First-principles data

compound  space group  case  theory  remark  result
an O vacancy in amorphous In-Zn oxide (In:Zn = 1:5)  -  150-atom sample no. 5, Fermi level at the conduction band minimum, against ½O2  DD-PBE0  a learned potential made the glass; not checked against measurements  formation energy at the most stable site (charge +2) 2.76 eV; formation energy at the most stable site (charge 0) 2.27 eV
Y-substituted polar orthorhombic ZrO₂ with Y on 6.25% of cation sites and 1.56% of the O sites vacant to compensate it  -  (111)-oriented film at +2% epitaxial strain, biaxial, one Zr₃₀Y₂O₆₃ special quasirandom structure, uniform switching in which polar layers become spacers and vice versa  DFT (PBEsol)  the same calculation in r2SCAN+rVV10 missed its lab check; real films switch at far lower fields  intrinsic coercive field from the path's steepest slope (forward) 4.9 MV/cm; intrinsic coercive field from the path's steepest slope (backward) 2.8 MV/cm
Sc-substituted polar orthorhombic Hf₀.₇₅Zr₀.₂₅O₂ with Sc on 6.25% of cation sites and 1.56% of the O sites vacant to compensate it  -  zero pressure, one Hf₂₃Zr₇Sc₂O₆₃ SQS  DFT (r2SCAN)  not checked against measurements  lattice constant a 5.248 Å; lattice constant b 5.039 Å; lattice constant c 5.079 Å
reaction consuming 4 IrCl(CO)₃(g) and 14 SiH₃Cl(g) and releasing 9 SiCl₂(g), 12 CO(g) and 21 H₂(g) per Ir₄Si₅(s) formed  -  -  r²SCAN+rVV10//rev-vdW-DF2  this method missed its lab check, putting depositions too far uphill  electronic reaction energy 12.68 eV; reaction free energy with each gas at 1 bar (200 °C) -3.24 eV; reaction free energy with each gas at 1 bar (300 °C) -6.19 eV; reaction free energy with each gas at 1 bar (400 °C) -9.16 eV
amorphous HfO₂ on an amorphous In₂O₃ substrate  -  O atom (bonded to 1 H at 0.97 Å, 2 In at 2.13 to 2.18 Å and 1 Hf at 2.49 Å; bonded to the added H; 0.7 Å into the amorphous In2O3 from the interface) at an O vacancy with added 2 H (charge +4; 2.1 Å into the amorphous In2O3 from the interface) in a stack  PBEsol ΔSCF on HSE06 geometries  atoms' shifts narrowly missed their lab check; one small model of the interface; the passivant doesn't stay bonded at the defect  core-level O 1s binding-energy shift (relative to the same atom without the defect) 2.66 eV; initial-state part of the O 1s shift (relative to the same atom without the defect) 1.99 eV; final-state (screening) part of the O 1s shift (relative to the same atom without the defect) 0.67 eV
layered hexagonal (held flat) Al0.75Sc0.25N with B on 8.33% of the cation sites  -  clamped to the wurtzite phase's (0001) plane at -2% biaxial strain, one quasi-random Al32Sc12B4N48 cell  r²SCAN+rVV10  -  effective coordination number of N 2.9; mean bond length of N 1.776 Å
gaseous MoO2(NMe2)2  -  name: bis(dimethylamido)dioxomolybdenum  binary-encounter-Bethe (BEB) theory on Hartree-Fock orbitals with an ωB97M-V threshold  not checked against measurements; Hartree-Fock's electronic state may differ from DFT's  total electron-impact ionization cross section at 10 eV 0.295 Å²; total electron-impact ionization cross section at 12 eV 0.721 Å²; total electron-impact ionization cross section at 15 eV 1.92 Å²; total electron-impact ionization cross section at 20 eV 5.95 Å²; total electron-impact ionization cross section at 30 eV 12.7 Å²; total electron-impact ionization cross section at 50 eV 18.9 Å²
BaNb₄O₆  P4/mmm, No. 123  structure optimized with r2SCAN  r²SCAN + Boltzmann transport with a constant mean free path  this method missed its lab check; the bands' parts of the mean Hall coefficient nearly cancel, so unequal scattering could change even its sign  apparent carrier density from the size of the mean Hall coefficient at 295 K 7.48 ×10²² cm⁻³; Hall mobility at 295 K per nm of mean free path 0.348 cm²/(V s)
Si(nPr)Cl3 adsorbed on bare Ru(0001)  -  non-dissociative adsorption, θ = 0.99 nm⁻²  rev-vdW-DF2  the same calculation in r2SCAN+rVV10 missed its lab check; at best metastable, as a reacted form is lower in r2SCAN+rVV10  adsorption energy (negative if bound) -0.87 eV
Ir_2 on Si(100)-(2×1) fully terminated by Cl at one Cl per dimer atom  -  most stable isomer identified, with any surface reaction  r²SCAN+rVV10  this method missed its lab check; an atom lies within the surface; may include a change of the surface itself; includes the cost of raising sunken adatoms to the surface; it reacts with the surface, and a lower structure may well be missing  binding energy per atom against isolated adatoms (positive if bound) 0.35 eV
Cu₂O(100) with bridging OH at an areal density of 5.6/nm², standing in for copper's native oxide  -  reaction HfCl4 → HfCl3* + Cl* at a full inhibitor layer of butanethiol (bound by BuSH + OH* → C4H9S* + H2O; 5.6 per nm²), 1.43 nm² surface unit cell, gas-phase pressure of 10 Pa  transition-state theory on HSE06-D3(BJ)//r²SCAN+rVV10  not checked against measurements; from a constrained structure, not a true saddle; with estimated vibrations  log10 of the rate constant of the reaction from the adsorbed state in s⁻¹ (250 °C) -22.0
amorphous Al₂O₃ sandwiched between Mo(110) electrodes with 6.2 additional O atoms/nm²  -  Mo atom (bonded to 2 O at 2.06 to 2.21 Å and 8 Mo at 2.61 to 3.29 Å; in the electrode's outer plane) in a stack  LAK ΔSCF on r²SCAN geometries  atoms' shifts narrowly missed their lab check; one small model of the interface; the stack has a lower, rebuilt form  core-level Mo 3d5/2 binding energy (from the Fermi level, calibrated to one measured line) 228.37 eV; core-level Mo 3d binding-energy shift (relative to the mean line inside the electrode) 0.25 eV
Mo(110), with half a layer of O in threefold hollows (2×1)  -  C atom (in C4H10AlO; bonded to 3 H and C; one of 2 alike) of reacted AlMe2(OiPr) (split into C4H10AlO (on Mo and O) and CH3 (on Mo)), coverage 0.89 per nm²  RPBE ΔSCF on r²SCAN+rVV10 geometries  its lab check passed, but had no case like this; other products may be lower; the hole is probably overscreened in this small cell  core-level C 1s binding energy (from the Fermi level, calibrated to one measured line) 285.25 eV
the reaction SiH3SiH2SiH2* → SiH3SiH2* + SiH2* on Sc/Si-terminated ScSi(010) (axes c < a < b)  -  -  r²SCAN+rVV10//rev-vdW-DF2  the same calculation in rev-vdW-DF2 missed its lab check; the program warned about an electronic state  activation barrier from the adsorbed reactant 0.73 eV
alpha-quartz SiO2  P3221  Al on Si's site next to C on Si's site, charge +1, spin 1, about C1 symmetry, nucleus: O with 1 Si at 1.68 Å and 1 Al at 1.81 Å, 4.07 Å from the atom with the most spin  hybrid DFT (HSE06)  -  principal ¹⁷O hyperfine value (smallest in size) 32.5 MHz; principal ¹⁷O hyperfine value (middle in size) 33.0 MHz; principal ¹⁷O hyperfine value (largest in size) -132 MHz; core-polarization part of the isotropic ¹⁷O hyperfine coupling 45.8 MHz
gaseous HfCl3(OPh)⁻  -  doublet, anion of: trichloro(phenoxo)hafnium  ωB97X-D3(BJ)  -  zero-point energy 2.658 eV
the gas-phase reaction HfCl3(OEt) → HfHCl3 + MeCHO  -  -  r²SCAN-D4//PBE0-D3(BJ)  not checked against measurements; the saddle lies below the separated products  activation enthalpy at 298 K (one step) 213.5 kJ/mol
gas-phase reaction GeF4(NHMe2) → GeF4 + HNMe2  -  -  ωB97M-V//PBE0-D3(BJ)  not checked against measurements  bond dissociation enthalpy at 298 K 94.5 kJ/mol; Gibbs energy of reaction at 298 K and 1 bar 46 kJ/mol; Gibbs energy of reaction at 500 K and 1 bar 13 kJ/mol; Gibbs energy of reaction at 700 K and 1 bar -20 kJ/mol
LuPtP  P-6m2  r2SCAN structure  LAK + Boltzmann transport with a constant mean free path  the same calculation in r2SCAN missed its lab check; the lattice has imaginary phonons at 295 K in one or more functionals  apparent carrier density from the size of the mean Hall coefficient at 295 K 1.88 ×10²² cm⁻³; Hall mobility at 295 K per nm of mean free path 1.95 cm²/(V s)
transfer of one chlorine atom from adsorbed MoOCl₂ to the Mo/N-terminated β-Mo₂N(001) surface to leave adsorbed MoOCl  -  -  RPBE//rev-vdW-DF2  this method puts whole depositions too far uphill  reaction energy (each species adsorbed separately) -0.49 eV
interstitial H near the interface of amorphous SiO2 on amorphous InGaZnO4 (model 2)  -  5.0 Å into the amorphous SiO2 from interface 2, bonded to 1 O at charge +1, bonded to 1 Si at charge -1  DFT (r2SCAN)  one site in one model; the same calculation in HSE06 missed its lab check  effective correlation energy U (charge 0) -3.17 eV
gas-phase reaction W(CF3)Cl5 → WCl5 + CF3  -  -  PBE0-D3(BJ)  spin-orbit coupling is treated only roughly  bond dissociation enthalpy at 298 K 74.3 kJ/mol; reaction entropy at 298 K and 1 bar 182 J/(mol K)
a-TiO₂ with a surface OH coverage of 4.1 per nm²  -  reaction O-H* + MoO2Cl2 → O-MoO2Cl* + HCl at a full inhibitor layer of trimethoxy(propyl)silane (bound by Si(nPr)(OMe)3 + H* → SiC5H13O2* + CH4O; 2.0 per nm²), less one molecule per cell,, 1.46 nm² surface unit cell, gas-phase pressure of 10 Pa  transition-state theory on optB88-vdW//r²SCAN+rVV10  not checked against measurements; one patch of a glass that a learned potential made; with estimated vibrations  log10 of the net rate per site in s⁻¹, ignoring competing reactions (250 °C) 1.3; log10 of the net rate per site in s⁻¹, ignoring competing reactions (400 °C) 0.8; log10 of the net rate per site in s⁻¹, ignoring competing reactions (550 °C) 0.6
CaMgSi₂O₆ in the amorphous state  -  reaction Si-O + H2O → Si-OH + H-O of one molecule with one Si-O bond, at a 1.62 Å scissile bond chosen as representative, where the attacked silicon has 4 O ligands and the leaving oxygen binds 1 Si and 2 Ca at 94° and 108° to the bond  PBE0-D3(BJ) on r²SCAN+rVV10 geometries  not checked against measurements; a learned potential made the glass; other bonds change too; the search is unsure in glasses with a metal  energy of the molecule beside the bond before it reacts (relative to the free gas and the empty glass) -0.08 eV